transition-state theory on r2SCAN+rVV10 run on amorphous SiO2 film surface with an areal OH density of 4.1/nm², reaction O-H* + Mo(cht)(CO)3 → O-Mo(CO)3(cht·H)* (Mo(cht)(CO)3 = tricarbonyl(cycloheptatriene)molybdenum) at a full inhibitor layer of bis(dimethylamino)dimethylsilane (bound by SiMe2(NMe2)2 + H* → SiC4H12N* + C2H7N; 2.1 per nm²), surface cell area 1.45 nm², p = 10 Pa (remark: not checked against measurements; one patch of a glass that a learned potential made; the slab has a lower form; with estimated vibrations) finished: log10(A / s⁻¹) for the reaction from the adsorbed state at 250 °C = 12.6, log10 of the first-order rate constant for reaction of the adsorbed species, in s⁻¹, at 250 °C = -2.8
transition-state theory on r2SCAN+rVV10 run on bare (0001) face of ruthenium, reaction Ru(tmm)(CO)3 → C7H5O3Ru* + H* (by C-H scission; Ru(tmm)(CO)3 = tricarbonyl(trimethylenemethane)ruthenium) at a full inhibitor layer of thiophene (bound by thiophene → C4H4S*; 2.5 per nm²), surface cell area 1.57 nm², p = 10 Pa (remark: not checked against measurements; with estimated vibrations) finished: log10(A / s⁻¹) for the reaction from the adsorbed state at 250 °C = 12.5, log10 of the first-order rate constant for reaction of the adsorbed species, in s⁻¹, at 250 °C = 2.4
transition-state theory on r2SCAN+rVV10 run on amorphous HfO2 film surface with an areal OH density of 6.7/nm², reaction O-[C4H12NSi]* + HfCp2Cl2 → O-Hf(C5H5)2Cl* + [C4H12NSi]Cl (HfCp2Cl2 = dichlorobis(cyclopentadienyl)hafnium) at a full inhibitor layer of bis(dimethylamino)dimethylsilane (bound by SiMe2(NMe2)2 + H* → SiC4H12N* + C2H7N; 1.7 per nm²), less one molecule per cell,, surface cell area 1.19 nm², p = 10 Pa (remark: not checked against measurements; an unconfirmed saddle; one patch of a glass that a learned potential made; with estimated vibrations) finished: log10(A / s⁻¹) for the reaction from the adsorbed state at 250 °C = 13.4, log10 of the first-order rate constant for reaction of the adsorbed species, in s⁻¹, at 250 °C = -10.8
transition-state theory on r2SCAN+rVV10 run on amorphous Si3N4, surface groups: 4.3 NH2/nm² + 4.3 NH/nm², reaction [C2H3O2]* + WCl5 → Cl* + [C2H3O2]WCl4 at a full inhibitor layer of acetic acid (bound by AcOH + NH2* → C2H3O2* + NH3; 4.3 per nm²), less one molecule per cell,, surface cell area 1.16 nm², p = 10 Pa (remark: not checked against measurements; its edge-sharing tetrahedra may be unusually reactive; one patch of a glass that a learned potential made; the slab has a lower form; with estimated vibrations) finished: log10(A / s⁻¹) for the reaction from the adsorbed state at 400 °C = 13.2, log10 of the first-order rate constant for reaction of the adsorbed species, in s⁻¹, at 400 °C = -3.3
transition-state theory on r2SCAN+rVV10 run on bare (110) face of tungsten, reaction SiMe3Cl → SiC3H9* + Cl* (SiMe3Cl = chlorotrimethylsilane), surface cell area 1.13 nm², p = 10 Pa (remark: this method missed its lab check on sticking probabilities; with estimated vibrations) finished: log10(A / s⁻¹) for the reaction from the adsorbed state at 250 °C = 12.0, log10 of the first-order rate constant for reaction of the adsorbed species, in s⁻¹, at 250 °C = 7.5